Computed values

- Bi2Ca4O (I4/mmm), bismuth monovacancy, in the growth that favours it most: r2SCAN+rVV10 with HSE06 band edges formation energy with Fermi level in mid gap 0.64 eV
- rock-salt SrTe (Fm-3m), barium-on-strontium substitution, in the growth that favours it most: r2SCAN+rVV10 with HSE06 band edges formation energy with Fermi level in mid gap 0.22 eV